AgRe8Ce8Ca7H48 (F-43m) was studied in r²SCAN (remark: the magnetic order is undecided), where its magnetic moment equals 0.10 μB per atom. Hf5BN4 (Cmcm) was studied in r²SCAN, where its magnetic moment equals 0.00 μB per atom. Within r²SCANh, ScCd16Bi7Sb8O48 (R3) is found to have a magnetic moment of 0.00 μB per atom. Co2Y3B2N3 (I4/mmm) was studied in r²SCAN, where its magnetic moment equals 0.00 μB per atom. Within r²SCAN, MnP-type RhSb is found to have a magnetic moment of 0.00 μB per atom. Within HSE, MoCaSrBaO6 (F-43m) is found to have a magnetic moment of 0.00 μB per atom. Within r²SCAN, ε-SnCu3 (Pmmn) is found to have a magnetic moment of 0.00 μB per atom. Within r²SCAN, Zr2SiN (P63/mmc) is found to have a magnetic moment of 0.00 μB per atom. Ga2Au2ZrHf (P-6m2) was studied in r²SCAN+rVV10, where its magnetic moment equals 0.00 μB per atom. Ga32MgBa7O56 (C2) was studied in r²SCAN, where its magnetic moment equals 0.00 μB per atom. Within r²SCAN, W2O5 (Cmmm) is found to have a magnetic moment of 0.00 μB per atom. Within r²SCAN, Rb3NaMo2O8 (P-3m1) is found to have a magnetic moment of 0.00 μB per atom. Within r²SCAN, Mn4Zr3Si4 (Immm) is found to have a magnetic moment of 0.00 μB per atom. Within r²SCAN, V5TiC6 (C2/m) is found to have a magnetic moment of 0.00 μB per atom. Within r²SCAN, Zn3Te2Se (Cc) is found to have a magnetic moment of 0.00 μB per atom. Within HSE, AuAgO2 (P21/c) is found to have a magnetic moment of 0.00 μB per atom. Within r²SCAN+rVV10, HgAg2GeTeS3 (P1) is found to have a magnetic moment of 0.00 μB per atom. Within r²SCAN+rVV10, Y4C7 (P21/c) is found to have a magnetic moment of 0.00 μB per atom. NiNa2F4 (Pbam) was studied in HSE (remark: the magnetic order is undecided), where its magnetic moment equals 0.00 μB per atom. Within r²SCAN, TmCoSi3 (Cmmm) (remark: 4f moments left out) is found to have a magnetic moment of 0.00 μB per atom. AlB2-type TaB2 was studied in GGA-PBEsol, where its magnetic moment equals 0.00 μB per atom. TaZr5Si4 (P4/m) was studied in r²SCAN+rVV10, where its magnetic moment equals 0.00 μB per atom. Within HSEsol, Al8In3ScSb12 (P1) is found to have a magnetic moment of 0.00 μB per atom. Tl2O (R-3m) was studied in vdW-DF3-opt2, where its magnetic moment equals 0.00 μB per atom. Ir5Sc (Cmmm) was studied in r²SCAN, where its magnetic moment equals 0.00 μB per atom. Within r²SCAN+rVV10, MgCd4Te5 (P3m1) is found to have a magnetic moment of 0.00 μB per atom. Within r²SCAN, NiPr2Ge3 (P6/mmm) (remark: 4f moments left out) is found to have a magnetic moment of 0.00 μB per atom. Bi4Sc5Te (I4/m) was studied in GGA-PBEsol, where its magnetic moment equals 0.00 μB per atom. Within r²SCAN+rVV10, HoTlS2 (R-3m) (remark: 4f moments left out) is found to have a magnetic moment of 0.00 μB per atom. Within r²SCAN, Ti3Cd2O8 (C2/m) is found to have a magnetic moment of 0.00 μB per atom. Ga2Cu2Ba (C2/m) was studied in r²SCAN, where its magnetic moment equals 0.00 μB per atom. AlInZn3O6 (R3m) was studied in r²SCAN, where its magnetic moment equals 0.00 μB per atom.